According to DFT (PBEsol), Ca_Y in YAlO3 (Imma) (1/8 substitution) has a cell length a of 5.180 Å, a lattice constant b of 7.426 Å, a c of 5.253 Å, a mean distance between the dopant and its 5 nearest neighbours of 2.377 Å and a relative variation of the volume per atom of 0.042 %.

According to DFT (PBEsol), hexagonal FeGe (P6/mmm) has a DOS within ~0.2 eV of EF of 0.790 states/eV per atom, a spin polarisation near the Fermi level of -56.52 % and a largest on-site spin moment of 1.343 Bohr magnetons. Measurements on it find an ordered moment of 1.67 μB (hexagonal, for Fe, 4.2 K).

At the revPBE level, AlCu (P-6m2) shows a DOS within ~0.2 eV of EF of 0.241 states/eV per atom and an average band velocity magnitude at EF of 8.226 10⁵ m/s.

According to DFT (PBE), the (010) surface of ZrTiN2 (Pmmn) (6.7 Å film) has a DOS within ~0.2 eV of EF of 0.392 states/eV per atom.

At the SevenNet-0+D3(BJ) (machine-learned potential) level, HfSnO4 (Cmmm) shows a mean atomic volume of 12.5 Å^3/atom.

According to MACE-MPA-0 (machine-learned potential), the (11-20) surface plane of ZnSnSb2 (R3m) (thickness t = 6.7 Å) has a surface formation energy of 0.34 J/m2.

At the PBE+D3(BJ) level, the (11-20) surface plane of GeSiCSn (P3m1) (thickness t = 7.4 Å) shows an ionization energy of 4.53 eV.

At the r2SCAN+D3(BJ) level, neutral V_S in Li8SeS3 (Pm-3m) (48 atoms per supercell, pure elements as reference) (remark: doubtful: it includes the strain energy of another functional's geometry) shows an E_form of 5.53 eV.